DFT results

formula & space group & case & theory & remark & result \\
\hline
monoclinic hafnium(IV) oxide & - & O$_{i}$-O$_{i}$ complex, charge +1, at a 3-fold site of O, C1 symmetry, atom: the defect's O with the longer distance to its nearest O, with 1 O and 3 Hf as neighbours & DFT-r2SCAN & - & highest local vibrational mode (LVM) frequency with only this atom allowed to move 687 cm^-1; Einstein-oscillator wavenumber ν̃_E for one atom vibrating along its second-stiffest axis in an otherwise rigid lattice 457 cm^-1; Einstein wavenumber along the softest principal axis (all other atoms fixed) 287 cm^-1 \\
diamond cubic elemental silicon & Fd$\bar{3}$m & N$_{Si}$-Ga$_{Si}$ complex, charge 0, C3v symmetry, atom: the defect's N, with 3 Si as neighbours & DFT-r2SCAN & - & highest local vibrational mode (LVM) frequency with only this atom allowed to move 558 cm^-1; Einstein-oscillator wavenumber ν̃_E for one atom vibrating along its second-stiffest axis in an otherwise rigid lattice 553 cm^-1; Einstein wavenumber along the softest principal axis (all other atoms fixed) 324 cm^-1 \\
monoclinic gallium sesquioxide & - & O$_{i}$-Zr$_{Ga}$ complex, charge +1, at a 6-fold site of Ga and a 3-fold site of O, C1 symmetry, atom: the defect's O, with 1 O, 1 Ga and 1 Zr as neighbours & RPBE at r²SCAN's lattice & the structure may be metastable in r2SCAN & largest wavenumber from the one-atom partial Hessian (rest of the 80-site supercell frozen, one k-point) 521 cm^-1 \\
alpha-quartz SiO2 & P3221 & N on O's site next to Sn on Si's site, charge -1, C1 symmetry, atom: the defect's N, with 1 Si and 1 Sn as neighbours & PBEsol at r²SCAN's lattice & - & highest local vibrational mode (LVM) frequency with only this atom allowed to move 964 cm^-1 \\
alpha-Al2O3 & R-3c & C on Al's site next to Y on Al's site, charge +1, C1 symmetry, atom: the defect's C, with 3 O as neighbours & DFT-r2SCAN & - & highest local vibrational mode (LVM) frequency with only this atom allowed to move 1255 cm^-1; Einstein-oscillator wavenumber ν̃_E for one atom vibrating along its second-stiffest axis in an otherwise rigid lattice 1239 cm^-1; Einstein wavenumber along the softest principal axis (all other atoms fixed) 716 cm^-1 \\
4H-carborundum & P6$_{3}$mc & O$_{C}$, 4H polytype, charge +2, C3v symmetry, atom: the defect's O, with 4 Si as neighbours & PBEsol at r²SCAN's lattice & - & highest local vibrational mode (LVM) frequency with only this atom allowed to move 378 cm^-1 \\
β-Si3N4 & P63/m & C on Si's site next to a vacancy of N, charge 0, Cs symmetry, atom: the defect's C, with 3 N as neighbours & PBEsol at r²SCAN's lattice & - & highest local vibrational mode (LVM) frequency with only this atom allowed to move 940 cm^-1 \\
2H-tungsten(IV) selenide & - & H$_{i}$-N$_{Se}$ complex, 2H polytype, at the measured lattice, charge 0, C3v symmetry, atom: the defect's N, with 1 H and 3 W as neighbours & DFT-r2SCAN & - & highest local vibrational mode (LVM) frequency with only this atom allowed to move 1064 cm^-1; Einstein-oscillator wavenumber ν̃_E for one atom vibrating along its second-stiffest axis in an otherwise rigid lattice 574 cm^-1; Einstein wavenumber along the softest principal axis (all other atoms fixed) 570 cm^-1 \\
wurtzite aluminium nitride & P6$_{3}$mc & B$_{Al}$, charge 0, C3v symmetry, atom: the defect's B, with 4 N as neighbours & DFT-r2SCAN & - & highest local vibrational mode (LVM) frequency with only this atom allowed to move 631 cm^-1; Einstein-oscillator wavenumber ν̃_E for one atom vibrating along its second-stiffest axis in an otherwise rigid lattice 605 cm^-1; Einstein wavenumber along the softest principal axis (all other atoms fixed) 603 cm^-1 \\
InGaZnO$_{4}$ (indium gallium zinc oxide) & P2/m & H$_{i}$-Mg$_{Zn}$ complex, Ga and Zn ordered in rows, charge +1, C1 symmetry, atom: the defect's H, with 1 O as neighbours & DFT-r2SCAN & - & highest local vibrational mode (LVM) frequency with only this atom allowed to move 3548 cm^-1; Einstein-oscillator wavenumber ν̃_E for one atom vibrating along its second-stiffest axis in an otherwise rigid lattice 839 cm^-1; Einstein wavenumber along the softest principal axis (all other atoms fixed) 641 cm^-1 \\
monoclinic ZrO2 & P21/c & interstitial H next to interstitial O, charge -1, C1 symmetry, atom: the defect's H, with 1 O and 2 Zr as neighbours & DFT-r2SCAN & - & highest local vibrational mode (LVM) frequency with only this atom allowed to move 3547 cm^-1; Einstein-oscillator wavenumber ν̃_E for one atom vibrating along its second-stiffest axis in an otherwise rigid lattice 978 cm^-1; Einstein wavenumber along the softest principal axis (all other atoms fixed) 788 cm^-1 \\
BN & F-43m & vacancy of B next to interstitial H, charge 0, C3v symmetry, atom: the defect's H, with 1 N as neighbours & DFT-r2SCAN & - & highest local vibrational mode (LVM) frequency with only this atom allowed to move 3195 cm^-1; Einstein-oscillator wavenumber ν̃_E for one atom vibrating along its second-stiffest axis in an otherwise rigid lattice 1201 cm^-1; Einstein wavenumber along the softest principal axis (all other atoms fixed) 1183 cm^-1 \\